Simulation summary

Calculations on FePtPdNi (Pmmm) (+3% biaxial strain in the (001) plane) with EAM (force field) yield a volume of 13.1 Å³ per atom. Calculations on Ag3CdNiSe4 (P-43m) (+1% [001] uniaxial strain, lateral dimensions fixed) with PET-OMat-S (machine-learned potential) yield an energy relative to the unstrained cell of 0.367 meV/atom and a uniaxial stress, positive in tension of 0.455 GPa.